Computed values

DFT-PBE predicts that MgZn7O8 [No. 6] (+0.8% [010] uniaxial strain) has a volume of 12 A^3/atom.

DFT (r2SCAN) predicts that Si5GeP8 [No. 6] has a mean bond length between the P site and its 3 nearest neighbours of 2.259 Å.

vdW-DF2 gives Cs2NaAlCl6 [No. 225] a shear modulus (VRH average) of 14.21 GPa, an aggregate Young's modulus Y (VRH) of 36.02 GPa, a C11 of 43.92 GPa, a C12 of 16.75 GPa and a C44 of 14.65 GPa.

DFT-PBEsol predicts that B2 PdMn (biaxial ε_∥ = -1.5%, (110) plane) has a calculated bandgap of 0.0 eV. Measurements on unstrained PdMn (P4/mmm) find a band gap of 0 eV (metallic, no gap).

DFT (r2SCAN) predicts that Heusler Co2MnSb [Fm-3m] (remark: doubtful) has a DOS within ~0.2 eV of E_F of 0.195 states/eV per atom and a DOS spin polarization near E_F of 99.80 %.

DFT (r2SCAN) predicts that WMo [No. 146] (biaxial ε_∥ = -3.6%, (10-10) plane) has a DOS within ~0.2 eV of E_F of 0.469 states/eV per atom, a ΔE vs. the undeformed cell of 60.30 meV/atom and an average of the two in-plane principal stresses (tension taken as positive) of -16.66 GPa.

revPBE+D3(BJ) gives InAlO3 [No. 155] (biaxial ε_∥ = -0.5%, (0001) plane) an effective mass of electrons of 0.27 m_0.

DFT-PBEsol predicts that boron monophosphide (BP) [No. 186] (in the BAs lattice) has an average nearest-neighbour interatomic distance of 2.061 Å and a mean bond length between the P site and its 4 nearest neighbours of 2.068 Å.

HSEsol predicts that LiCoF4 [No. 14] (non-spin-polarized) has a calculated min. direct gap of 3.455 eV.

PET-OMat-S (machine-learned potential) gives Fe2CoPd [No. 123] a formation energy of 0.0 eV atom⁻¹.

DFT (r2SCAN) predicts that Zn2SSe [P-4m2] (+2.25% biaxial strain in the (001) plane, other dimensions held) has an average nearest-neighbour interatomic distance of 2.409 Å, a shortest Se–neighbor distance in the first coordination shell of 2.468 Å and a distance from selenium to the furthest atom in its first coordination sphere of 2.468 Å.

PBE+rVV10L gives tin monocarbide (SnC) [No. 186] (external pressure of 16 GPa) a calculated min. direct gap of 1.383 eV.